Simulation summary

1. Ru(CH3C(CH)C(CH2)CH3) adsorbed on Ru/Si-terminated CsCl-type RuSi(110) precovered with 14.4 Si per nm², surface cell area 0.97 nm²: rev-vdW-DF2 (remark: this method missed its lab check on clean surfaces; the surface itself rearranges; an adsorbed state may be short-lived) formation energy (against Ru(s), CH4(g) and H2(g)) 4.56 eV
2. NH2 adsorbed on Al/Ni-terminated NiAl(110) precovered with 6.4 NH per nm², 0.94 nm² cell: optB88-vdW//rev-vdW-DF2 (remark: the same calculation in rev-vdW-DF2 missed its lab check on clean surfaces) formation energy (against NH3(g) and H2(g)) -0.49 eV, change in adsorption energy from the clean surface (positive if weaker) 0.03 eV